Simulation summary

SrTeF<sub>6</sub> in P4/nmm by r²SCAN -> calculated band gap 5.8 eV
Ta2CoB2 in P4/mbm, (301) surface by GGA-PBEsol -> work function 4.4 eV
Mo3BN5 in Pbam by r²SCAN -> energy of formation -0.5 eV per atom
Li<sub>6</sub>Nb<sub>4</sub>Mn<sub>5</sub>H<sub>30</sub> in Imm2, (051) surface plane by r²SCAN -> surface energy 0.8 J/m²
Pb2S in P63/mmc by r²SCAN+rVV10 -> density 9.23 g/cm³, energy above competing phases 238 meV/atom, cohesive energy 3.30 eV/atom, states at Fermi level 0.44 per eV per atom
Li<sub>2</sub>Pd<sub>5</sub>Te in I4/mmm by r²SCAN+DMFT at 600 K with a fixed double counting, paramagnetic -> paramagnet's gap by DMFT 0.0 eV
Al<sub>2</sub>HfS<sub>5</sub> in R3m by r²SCAN+rVV10 -> volume 21 Å³ per atom
CuScCr<sub>4</sub>S<sub>8</sub> in F-43m, (110) surface plane by r²SCAN -> surface energy 0.8 J/m²
CaMgO<sub>2</sub> in R-3m by r²SCAN -> net moment 0.0 μB per atom
Y4Sc5Zr2Rh9B16 in P6/mmm, temperature: 1600 by PET-MAD, by classical dynamics at 300 K -> linear thermal expansion at 300 K in dynamics under a universal potential 8.8 10⁻⁶/K
Mg<sub>4</sub>HfN<sub>4</sub> in C2/m by r²SCAN -> energy of formation -1.2 eV per atom
Nb<sub>6</sub>Mn<sub>6</sub>ZnGaSi<sub>4</sub> in P3, (11-22) surface plane by r²SCAN -> surface energy 2.1 J/m²
Co5Ga8 in P4/mmm by r²SCAN -> shear modulus 70 GPa, Young's modulus 178 GPa
LuTaOs<sub>4</sub>Sn<sub>2</sub> in P4/mmm by r²SCAN -> energy of formation -0.2 eV per atom
K<sub>2</sub>HgSn in P6<sub>3</sub>/mmc by r²SCANh -> energy of formation -0.3 eV per atom
Cu<sub>2</sub>NiCl<sub>6</sub> in C2/m by r²SCAN+U -> bulk modulus 19 GPa
CaSnGe<sub>6</sub>Se<sub>8</sub> in Immm by r²SCAN+rVV10 -> energy of formation -0.4 eV per atom
Mo<sub>2</sub>S<sub>5</sub> in Cmcm by r²SCAN+rVV10 -> energy of formation -0.7 eV per atom
Co<sub>8</sub>Si in I4/mmm, (110) surface plane by r²SCAN -> surface energy 2.1 J/m²
BaMnCrO<sub>6</sub> in P2<sub>1</sub>/m by r²SCAN+U -> energy of formation -2.2 eV per atom
CaMgAg<sub>2</sub>Bi<sub>2</sub> in P2<sub>1</sub>/m, (10-1) surface plane by r²SCAN+rVV10 -> work function 3.2 eV
MnRu<sub>2</sub>Se<sub>5</sub> in Cmc2<sub>1</sub> by r²SCAN+rVV10 (remark: the magnetic order is undecided) -> largest atomic moment 4.29 μB, magnetisation 0.00 T, lead of parallel spins over the best other order -94 meV per magnetic atom
Nb<sub>3</sub>Mn<sub>3</sub>ZnSi<sub>2</sub> in P-62c by r²SCAN -> net moment 0.9 μB per atom
Cu2CrV3S8 in R-3m, (11-23) surface by r²SCAN+rVV10 -> surface energy 0.9 J/m²
Al<sub>4</sub>Ge<sub>3</sub> in P-4m2 by r²SCAN -> volume 19 Å³ per atom
BiInO<sub>3</sub> in Pnma, (010) surface plane by r²SCAN -> surface energy 0.9 J/m²
V<sub>9</sub>Mn<sub>12</sub>InGa<sub>2</sub> in I4/mmm by r²SCAN -> shear modulus 80 GPa, Young's modulus 188 GPa
Zr<sub>3</sub>TaMn<sub>3</sub> in P6mm by r²SCAN -> net moment 0.3 μB per atom
Pa3Cr2Si3 in Cmcm by r²SCAN -> energy of formation -0.4 eV per atom
Cu<sub>3</sub>In in C2/m, no spin by r²SCAN -> calculated band gap 0.0 eV
CaYCuO<sub>3</sub> in P2<sub>1</sub>/m by r²SCAN -> volume 15 Å³ per atom
pyrite-type NiSe<sub>2</sub> by r²SCAN+rVV10 -> calculated band gap 0.0 eV